DFT results

- tetragonal BaFeSi<sub>3</sub> (space group I4mm, no. 107), (100) slab, 10.6 Å film: HISS (remark: doubtful) E<sub>vac</sub> − E<sub>F</sub> 3.07 eV
- D019 Ti<sub>3</sub>Sn (space group P6<sub>3</sub>/mmc, no. 194), (0001) slab, 9.4 Å film: DFT-PBEsol E<sub>vac</sub> − E<sub>F</sub> 4.40 eV
- TiCo<sub>2</sub>Si, (110)-oriented film, about 8 Å thick, with Ni for the outermost Co: DFT-HSE06 (remark: doubtful) E<sub>vac</sub> − E<sub>F</sub> 4.51 eV
- tetragonal Zr<sub>4</sub>NbGa<sub>3</sub> (space group I4/mcm, no. 140), (101) slab, 11.7 Å film: r²SCAN+SOC E<sub>vac</sub> − E<sub>F</sub> 3.68 eV
- trigonal Fe<sub>2</sub>Si (space group P-3m1, no. 164), (11-20) slab, 5.8 Å film: DFT-r2SCAN (remark: doubtful) E<sub>vac</sub> − E<sub>F</sub> 4.74 eV
- IrPdSi2 (space group P21/m), (001) surface, 12.1 Å film: HISS E<sub>vac</sub> − E<sub>F</sub> 4.74 eV
- hexagonal Ti<sub>2</sub>Sn (space group P6<sub>3</sub>/mmc, no. 194), (10-10) slab, 12.2 Å film: DFT-PBEsol E<sub>vac</sub> − E<sub>F</sub> 4.22 eV
- tetragonal Pd<sub>2</sub>Ag<sub>2</sub>Al (space group I4/mmm, no. 139), (110) slab, 4.1 Å film: DFT-r2SCAN E<sub>vac</sub> − E<sub>F</sub> 4.55 eV
- hexagonal Y<sub>2</sub>RuIn<sub>3</sub> (space group P6<sub>3</sub>/mmc, no. 194), (10-10) slab, 5.0 Å film: r²SCAN+SOC E<sub>vac</sub> − E<sub>F</sub> 3.36 eV
- YRh2B2C (space group I4/mmm), (100) surface, 3.7 Å film: rev-vdW-DF2 E<sub>vac</sub> − E<sub>F</sub> 4.42 eV
- tetragonal Hf<sub>4</sub>IrAs (space group P4/mcc, no. 124), (101) slab, 8.4 Å film: r²SCAN+rVV10 (remark: doubtful: the differences between the cells may be largely numerical noise or rounding) E<sub>vac</sub> − E<sub>F</sub> 3.87 eV
- monoclinic AuAsTe (space group C2/m, no. 12), (100) slab, 11.8 Å film: MS0 E<sub>vac</sub> − E<sub>F</sub> 4.68 eV